Simulation summary

Calculations on the reaction O-H* + HfCl4 → O-HfCl3* + HCl at a full inhibitor layer of aniline (bound by aniline + OH* → C6H6N* + H2O; 4.3 per nm²) on amorphous InGaZnO4 film surface with an areal OH density of 6.9/nm² (surface cell area 1.16 nm²) with rev-vdW-DF2//r²SCAN+rVV10 (remark: not checked against measurements; one patch of a glass that a learned potential made; the slab has a lower form) yield an energy of the separated products relative to the separated reactants of 0.27 eV.
Calculations on an In atom (neighbours O at 2.09, 2.15, 2.21, 2.30 and 2.49 Å; H at 1.75 Å; nearest metal In at 3.12 Å; 1.75 Å from the defect) at interstitial H (charge -1; as H on metal; nearest metals In at 1.8 Å, In at 2.3 Å, In at 2.5 Å, In at 2.5 Å and In at 3.2 Å) in amorphous In2O3 with r²SCAN ΔSCF (remark: not checked against measurements; a learned potential made the glass; usually not the lowest form at this charge; without the cell's charged background, about 0.2 eV higher per unit of positive charge) yield a XPS chemical shift ΔEb of the In 3d level relative to its mean in the defect-free film of -0.24 eV.
Calculations on monoclinic (P21/c) Hf0.5Zr0.5O2 with Ga on 12.5% of the cation sites and compensating vacancies on 3.12% of the O sites (clamped to the polar phase's (001) plane at 0% biaxial strain, in its own lowest orientation, one quasi-random Hf14Zr14Ga4O62 cell) with DFT-PBEsol (remark: not checked against measurements) yield an orientationally averaged static dielectric constant, clamped cell of 18.9, an out-of-plane static permittivity at fixed strain, long axis along the film normal and twofold axis in plane of 16.5, an average high-frequency dielectric constant ε∞ of 5.01, a smallest principal component of the clamped static dielectric tensor of 16.4, an intermediate principal static dielectric constant at constant strain of 20.0 and a largest principal static dielectric constant at fixed strain of 20.4.
Calculations on a vacancy on the N sublattice paired with Si on the N site (V_N–Si_N) in β-trisilicon tetranitride [P63/m] (charge +1, spin 1/2, on the N site with 3 Si at a mean 1.73 Å and the N site with 3 Si at a mean 1.74 Å, about C1 symmetry, nucleus: Si with 4 N at 1.72 to 1.74 Å, 5.93 Å from the atom with the most spin) with DD-PBE0 on HSE06 geometries yield a net spin within the atom's Voronoi cell of 0.009 electrons.
Calculations on a near-interface N dangling bond with two Si back bonds for Si3N4 on polar-oriented Al0.25Ga0.75N (3.3 Å into the amorphous Si3N4 from interface 1, the metal face, (0001), of Al0.25Ga0.75N against Si3N4, Fermi level at the VBM of Al0.25Ga0.75N, against H2 molecules) with DFT (r2SCAN) (remark: one site in one model; the defect moves or rebonds away from this site; not checked against measurements) yield a formation energy of the defect in charge state -1 relative to the same site passivated by hydrogen of 2.82 eV.
With rev-vdW-DF2, we obtain for HF/RuO2(110), clean surface (coverage 0.85 per nm², reacted: split into F (on Ru) and H (on O), 1 F-H bond opened) (remark: the same calculation in r2SCAN+rVV10 missed its lab check) a reactive chemisorption energy, gas-phase reference (negative = exothermic) of -1.66 eV.
With scalar-relativistic Hartree-Fock, we obtain for an isolated pair of neutral Rh and Re atoms (lowest electronic state found, relative to the separate atoms) (remark: not checked against measurements; lacks spin-orbit coupling, which matters here) an interatomic potential energy U(r) at r = 1.1 Å of 144.3 eV, an interatomic potential energy U(r) at r = 1.2 Å of 88.99 eV, an interatomic potential energy U(r) at r = 1.3 Å of 54.99 eV, an interatomic potential energy U(r) at r = 1.4 Å of 34.15 eV, an interatomic potential energy U(r) at r = 1.5 Å of 21.63 eV and an interatomic potential energy U(r) at r = 1.6 Å of 14.28 eV.
With ωB97M-V//ωB97X-D3(BJ), we obtain for the gas-phase dissociation HfCp(NMe2)⁻ → HfCp + NMe2⁻ (remark: not checked against measurements) a dissociation energy D_0 of 3.66 eV.
Calculations on a Ta-for-Ga substitution (Ta_Ga) in hexagonal gallium mononitride (charge state +2, free-carrier scattering neglected, defect concentration 1 × 10²⁰ cm⁻³) with PBEsol (partly with r²SCAN force constants) + T-matrix and Boltzmann transport (remark: the same calculation in r2SCAN missed its lab check on dopants that give free carriers; the defect's scattering is probably a little low; from a small supercell, whose images affect the defect strongly) yield an average phonon-defect scattering rate at 1 THz due to force-constant changes only of 0.053 ns⁻¹, an average phonon-defect scattering rate at 1.5 THz due to force-constant changes only of 0.27 ns⁻¹, an average phonon-defect scattering rate at 2 THz due to force-constant changes only of 0.87 ns⁻¹, an average phonon-defect scattering rate at 3 THz due to force-constant changes only of 4.3 ns⁻¹, an average phonon-defect scattering rate at 4 THz due to force-constant changes only of 16 ns⁻¹ and an average phonon-defect scattering rate at 6 THz due to force-constant changes only of 33 ns⁻¹.
With a collision-limit estimate on ωB97M-V//PBE0-D3(BJ) with Lindemann falloff, we obtain for the gas-phase reaction Al(N(CH3)2)2(iPr-amd) → Al(N(CH3)2)(iPr-amd) + N(CH3)2 (iPr-amd: N,N'-diisopropylacetamidinate) (remark: not checked against measurements) an upper-limit log10 k (k in s⁻¹) at 300 °C with 100 Pa of N2 as bath gas of -17.0.
With DFT-PBEsol, we obtain for W substituting for Si at the coincidence interface of tetragonal WSi2(110) with Si-terminated 3C-SiC(111) (one antisite atom per 0.71 nm², matched at 4:9 surface cells, rotated by 0.2°, SiC strained by -1.7% and -2.5%) (remark: not checked against measurements; an idealized interface, with no sites tried inside the SiC) a solute segregation energy to the energetically preferred site from a substitutional site in bulk WSi2 (negative if bound) of -3.30 eV.
Calculations on HNEt2 adsorbed on Si(100)-(2×1), with one OH and one H on each dimer, and every OH on the same side of the row (adsorbed without dissociation, 0.85/nm²) with r²SCAN+rVV10 yield a surface distortion energy of 0.20 eV, an E_def(adsorbate) of 0.02 eV, an interaction energy between the distorted adsorbate and distorted surface of -1.14 eV and a nonlocal dispersion contribution to the adsorption energy of -0.29 eV.